At the M11-L level, IrWO<sub>4</sub> (I4<sub>1</sub>md) shows a DOS within ~0.4 eV of E<sub>F</sub> of 0.533 states/eV per atom.
At the rev-vdW-DF2 level, VSeS (Pm) shows a DOS within ~0.4 eV of E<sub>F</sub> of 0.617 states/eV per atom, a degree of spin polarisation around E<sub>F</sub> of -8.47 % and a max. atomic spin moment m<sub>s</sub> of 0.631 μB.
According to DFT-LDA, Pd<sub>2</sub>Au<sub>5</sub>AgHg (P1) has a DOS within ~0.4 eV of E<sub>F</sub> of 0.340 states/eV per atom.
According to hybrid DFT (HSE06), Fe<sub>3</sub>Ir<sub>2</sub>PdNi<sub>6</sub> (Pmm2) ((001) plane strained biaxially by -1.2%) has a DOS within ~0.4 eV of E<sub>F</sub> of 0.262 states/eV per atom, a degree of spin polarisation around E<sub>F</sub> of 9.61 % and a max. atomic spin moment m<sub>s</sub> of 3.562 μB.